| crystal | space group | functional | result |
|---|---|---|---|
| AgAuCd2 | Fm-3m | DFT (r2SCAN) | minimum Ag–Cd interatomic distance 2.90 Å; minimum Au–Cd interatomic distance 2.90 Å |
| intermetallic BaYMg2Au4 | R-3m, #166 | DFT (r2SCAN) | minimum Mg–Au interatomic distance 2.79 Å; minimum Y–Au interatomic distance 2.90 Å; minimum Ba–Au interatomic distance 3.44 Å |
| yttrium palladium gallium germanide (Y2Pd3GaGe4) | P-4m2, #115 | DFT (r2SCAN) | minimum Pd–Ge interatomic distance 2.42 Å; minimum Ga–Ge interatomic distance 2.58 Å; minimum Y–Ge interatomic distance 3.08 Å |
| ZnGa2Bi2 | P4/mbm | DFT (r2SCAN) | nearest-neighbour spacing d(Ga–Ga) 2.55 Å; minimum Zn–Ga interatomic distance 2.55 Å; minimum Ga–Bi interatomic distance 2.97 Å |
| Li2VF5·H2O | P-1, #2 | r2SCAN+U | minimum O–H interatomic distance 0.98 Å; minimum H–F interatomic distance 1.72 Å; minimum Li–F interatomic distance 1.83 Å; minimum V–F interatomic distance 1.90 Å |
| KSbSeS | C2, #5 | r2SCAN+rVV10 | minimum Sb–S interatomic distance 2.44 Å; minimum Sb–Se interatomic distance 2.58 Å; minimum K–Se interatomic distance 3.20 Å; minimum K–S interatomic distance 3.21 Å |
| KPbInCl6 | P-31c | r2SCAN+rVV10 | minimum In–Cl interatomic distance 2.53 Å; minimum Pb–Cl interatomic distance 2.89 Å; minimum K–Cl interatomic distance 3.09 Å |
| potassium lanthanum sulfide (KLaS4) | P4/nbm, #125 | r2SCAN+rVV10 | nearest-neighbour spacing d(S–S) 2.10 Å; minimum La–S interatomic distance 2.99 Å; minimum K–S interatomic distance 3.31 Å |
| LaRhCu4 | Cmmm | DFT (r2SCAN) | nearest-neighbour spacing d(Cu–Cu) 2.46 Å; minimum Rh–Cu interatomic distance 2.61 Å; minimum La–Cu interatomic distance 2.98 Å |
| Y5AsS4 | Immm | DFT (r2SCAN) | minimum Y–S interatomic distance 2.77 Å; minimum Y–As interatomic distance 2.79 Å |
| yttrium tin carbide (Y20Sn12C) | P2/m, #10 | DFT (r2SCAN) | minimum Y–C interatomic distance 2.51 Å; minimum Y–Sn interatomic distance 3.08 Å |
| magnesium cobalt vanadium oxide (Mg30CoVO32) | P4/mmm, #123 | r2SCAN+U | minimum Mg–O interatomic distance 2.07 Å; minimum Co–O interatomic distance 2.13 Å; minimum V–O interatomic distance 2.14 Å |
| SrCa3Pd | Pm-3m | DFT (r2SCAN) | minimum Ca–Pd interatomic distance 2.88 Å; minimum Sr–Ca interatomic distance 4.07 Å |
| intermetallic WCo5Al4 | P4/mmm, #123 | DFT (r2SCAN) | minimum Co–Al interatomic distance 2.45 Å; minimum W–Co interatomic distance 2.61 Å |
| TiPtCuZn | F-43m | DFT (r2SCAN) | minimum Pt–Zn interatomic distance 2.64 Å; minimum Ti–Cu interatomic distance 2.64 Å; minimum Ti–Pt interatomic distance 2.64 Å |
| intermetallic BaMgIn2Ga2 | P-3m1, #164 | DFT (r2SCAN) | minimum In–Ga interatomic distance 2.80 Å; minimum Mg–In interatomic distance 3.15 Å; minimum Ba–Ga interatomic distance 3.65 Å |
| cesium silver gallium fluoride (Cs2AgGaF6) | Fm-3m, #225 | DFT (r2SCAN) | minimum Ga–F interatomic distance 1.91 Å; minimum Ag–F interatomic distance 2.49 Å; minimum Cs–F interatomic distance 3.12 Å |
| intermetallic La3Co4Zn2 | C2/m, #12 | DFT (r2SCAN) | nearest-neighbour spacing d(Co–Co) 2.38 Å; minimum Co–Zn interatomic distance 2.44 Å; minimum La–Co interatomic distance 2.70 Å |
| RbNa2PS4 | P-421c, #114 | r2SCAN+rVV10 | minimum P–S interatomic distance 2.05 Å; minimum Na–S interatomic distance 2.82 Å; minimum Rb–S interatomic distance 3.34 Å |
| CaGa7 | C2/m | DFT (r2SCAN) | nearest-neighbour spacing d(Ga–Ga) 2.63 Å; minimum Ca–Ga interatomic distance 3.12 Å |
| calcium copper nitride (Ca8CuN2) | C2/m, #12 | DFT (r2SCAN) | minimum Ca–N interatomic distance 2.39 Å; minimum Ca–Cu interatomic distance 2.87 Å |
| AlB2-type ThAl2 | - | DFT (r2SCAN) | nearest-neighbour spacing d(Al–Al) 2.54 Å; minimum Th–Al interatomic distance 3.29 Å |
| tantalum niobium germanide (Ta4NbGe3) | I4/mcm, #140 | DFT (r2SCAN) | nearest-neighbour spacing d(Ge–Ge) 2.57 Å; nearest-neighbour spacing d(Nb–Nb) 2.57 Å; minimum Ta–Ge interatomic distance 2.68 Å |
| rubidium calcium cerium oxide (Rb2CaCeO4) | P2/m, #10 | DFT (r2SCAN) | minimum Ce–O interatomic distance 2.20 Å; minimum Ca–O interatomic distance 2.40 Å; minimum Rb–O interatomic distance 2.85 Å |
| MgRhPdSb | F-43m | DFT (r2SCAN) | minimum Mg–Pd interatomic distance 2.77 Å; minimum Mg–Rh interatomic distance 2.77 Å; minimum Rh–Sb interatomic distance 2.77 Å |
| C4H5EuN2O7S | P21/c, #14 | r2SCAN+rVV10 | minimum Eu–O interatomic distance 2.35 Å |
| intermetallic ScCo2Zn10 | Cmcm, #63 | DFT (r2SCAN) | minimum Co–Zn interatomic distance 2.45 Å; nearest-neighbour spacing d(Zn–Zn) 2.53 Å; minimum Sc–Zn interatomic distance 2.93 Å |
| thorium ruthenium boride (ThRu4B4) | I41/acd, #142 | DFT (r2SCAN) | nearest-neighbour spacing d(B–B) 1.81 Å; minimum Ru–B interatomic distance 2.14 Å; minimum Th–Ru interatomic distance 2.96 Å |
| copper gold sulfide (CuAuS) | Cmcm, #63 | DFT (r2SCAN) | minimum Cu–S interatomic distance 2.18 Å; minimum Au–S interatomic distance 2.32 Å |
| intermetallic Sr4Mg | I4/mmm, #139 | DFT (r2SCAN) | minimum Sr–Mg interatomic distance 3.63 Å; nearest-neighbour spacing d(Sr–Sr) 4.08 Å |
| BaAg2Zn4 | I4/mmm | DFT (r2SCAN) | nearest-neighbour spacing d(Zn–Zn) 2.58 Å; nearest-neighbour spacing d(Ag–Ag) 2.77 Å; minimum Ba–Zn interatomic distance 3.11 Å |
| AcGeF7 | P21/m, #11 | DFT (r2SCAN) | minimum Ge–F interatomic distance 1.79 Å; minimum Ac–F interatomic distance 2.47 Å |